[PBEsol ΔSCF on r2SCAN+rVV10 geometries] amorphous SiO₂ with 4.1 F atoms/nm², C atom (bonded to 3 H and Al; one of 2 alike) of intact adsorbed AlMe2Cl, coverage 0.69 per nm² (remark: not checked against measurements; one small patch, and a learned potential made the glass; the surface is metastable, as it has a lower form; at best metastable, as a reacted form is lower): C 1s BE shift from the vapor-phase Me2AlCl value for C with bonds to 3 H and Al = -0.92 eV
[HSE06 ΔSCF on r2SCAN+rVV10 geometries] bare m-HfO₂(-111) surface, C atom (in C3H7O; bonded to 3 H and C; one of 2 alike) of the adsorbed product of the step Ti(OiPr)4 → Ti(OiPr)3* + OiPr*, coverage 0.76 per nm² (remark: not checked against measurements; the product may have lower forms): core-level C 1s binding-energy shift (relative to C bonded to 3 H and C in gaseous Ti(OiPr)4) = -0.62 eV
[r2SCAN ΔSCF on r2SCAN+rVV10 geometries] bare anatase-phase TiO₂ (101) substrate, C atom (in C6H14N; bonded to H, N and 2 C; C-N 1.48 Å, C-C 1.53 Å) of the adsorbed product of the step SiH3* → SiH2* + H* (earlier: SiH3(NiPr2) dissociates at its bond to NiPr2), coverage 0.86 per nm² (remark: not checked against measurements; the product may have lower forms): core-level C 1s binding-energy shift (relative to C bonded to H, N and 2 C in gaseous SiH3(NiPr2)) = -0.99 eV, initial-state part of the C 1s shift (relative to C bonded to H, N and 2 C in gaseous SiH3(NiPr2)) = 0.38 eV, final-state (screening) part of the C 1s shift (relative to C bonded to H, N and 2 C in gaseous SiH3(NiPr2)) = -1.37 eV
[HSE06 ΔSCF on r2SCAN+rVV10 geometries] H/Si(110) (1 ML, one H on each top Si), C atom (in C5H3F6O2; bonded to H and 2 C) of reacted hexafluoroacetylacetone (enol) (turned into C5H3F6O2 (with H from the slab, on Si)), coverage 0.80 per nm² (remark: not checked against measurements; other products may be lower): C 1s BE shift from C bonded to H and 2 C in Hhfac vapor = -2.15 eV
[r2SCAN ΔSCF on r2SCAN+rVV10 geometries] amorphous Al₂O₃ with 7.2 OH groups/nm², C atom (in a molecule with no bond to the surface; bonded to H, 2 C and Ru; C-C 1.42 to 1.43 Å, C-Ru 2.19 Å; one of 2 alike) of intact adsorbed tricarbonyl(1,3-cyclohexadiene)ruthenium, coverage 0.90 per nm² (remark: not checked against measurements; one small patch, and a learned potential made the glass; the surface is metastable, as it has a lower form): core-level C 1s binding-energy shift (relative to C bonded to H, 2 C and Ru in gaseous Ru(chd)(CO)3, C-C 1.41 to 1.43 Å, C-Ru 2.19 Å) = -0.23 eV, initial-state part of the C 1s shift (relative to C bonded to H, 2 C and Ru in gaseous Ru(chd)(CO)3, C-C 1.41 to 1.43 Å, C-Ru 2.19 Å) = 0.48 eV, final-state (screening) part of the C 1s shift (relative to C bonded to H, 2 C and Ru in gaseous Ru(chd)(CO)3, C-C 1.41 to 1.43 Å, C-Ru 2.19 Å) = -0.71 eV
[r2SCAN ΔSCF on HSE06 geometries] SiO₂ on (1-100) 4H-SiC, C atom (bonded to 4 Si at 1.88 to 1.92 Å; 4.8 Å from the defect's centre; 1.0 Å into the 4H-SiC from the interface) at interstitial H (charge +1; 1.3 Å into the amorphous SiO2 from the interface) in a stack (remark: atoms' shifts narrowly missed their lab check; one small model of the interface): C 1s core-level shift relative to the mean binding energy inside defect-free 4H-SiC = 0.62 eV
[r2SCAN ΔSCF on r2SCAN+rVV10 geometries] bare Ru(0001) slab, C atom (in C14H18Ru; bonded to 3 C) of reacted Ru(EtCp)2 (rearranged), coverage 0.99 per nm² (remark: not checked against measurements; other products may be lower): core-level C 1s binding-energy shift (relative to C bonded to 3 C and Ru in gaseous Ru(EtCp)2, after adding the adsorbate-free surface's work function) = -0.80 eV, initial-state part of the C 1s shift (relative to C bonded to 3 C and Ru in gaseous Ru(EtCp)2, after adding the adsorbate-free surface's work function) = 2.02 eV, final-state (screening) part of the C 1s shift (relative to C bonded to 3 C and Ru in gaseous Ru(EtCp)2, after adding the adsorbate-free surface's work function) = -2.82 eV
[HSE06 ΔSCF on r2SCAN+rVV10 geometries] (0001) face of beta-Si₃N₄ bearing 6.0 OH and 6.0 NH species per square nanometre, C atom (in C2H5Zn; bonded to 2 H, C and Zn) of the adsorbed product of the step O-H* + ZnEt2 → O-ZnEt* + C2H6, coverage 0.67 per nm² (remark: not checked against measurements; the surface is metastable, as it has a lower form; the product may have lower forms): C 1s XPS binding-energy shift relative to C bonded to 2 H, C and Zn in gas-phase DEZn = 0.18 eV
[PBEsol ΔSCF on r2SCAN+rVV10 geometries] hydroxylated (-111) surface of monoclinic ZrO₂ with 4.5 bridging OH groups per nm², C atom (bonded to 2 H and 2 C) of intact adsorbed Si(nPr)Cl3, coverage 0.75 per nm² (remark: not checked against measurements; partly dissociated, with a bond stretched by over 18%; at best metastable, as a reacted form is lower; a bond of the surface opens): core-level C 1s binding-energy shift (relative to C bonded to 2 H and 2 C in gaseous Si(nPr)Cl3) = -1.79 eV
[RPBE ΔSCF on r2SCAN+rVV10 geometries] bare W(110) slab, C atom (in C8H23HfN4; bonded to 3 H and N; one of 7 alike) of reacted Hf(NMe2)4 (split into C8H23HfN4 (on W) and H (on W)), coverage 0.88 per nm² (remark: not checked against measurements; other products may be lower): core-level C 1s binding-energy shift (relative to C bonded to 3 H and N in gaseous Hf(NMe2)4, a mean over 8 such atoms, after adding the adsorbate-free surface's work function) = -0.63 eV
[PBEsol ΔSCF on r2SCAN+rVV10 geometries] bare Mo(110) slab, C atom (in C4H11NSi; bonded to 2 H and C, and to 3 Mo of the surface) of reacted SiH3(NEt2) (split into C4H11NSi (on Mo) and 2 × H (on Mo)), coverage 0.89 per nm² (remark: not checked against measurements; other products may be lower): core-level C 1s binding-energy shift (relative to C bonded to 3 H and C in gaseous SiH3(NEt2), after adding the adsorbate-free surface's work function) = -1.13 eV
[RPBE ΔSCF on r2SCAN+rVV10 geometries] bare Pd(111) slab, C atom (in C2H6N; bonded to 3 H and N; one of 2 alike) of the adsorbed product of the step Ti(NMe2)4 → Ti(NMe2)3* + NMe2*, coverage 0.95 per nm² (remark: not checked against measurements; the product may have lower forms): core-level C 1s binding-energy shift (relative to C bonded to 3 H and N in gaseous Ti(NMe2)4, a mean over 8 such atoms, after adding the adsorbate-free surface's work function) = -0.71 eV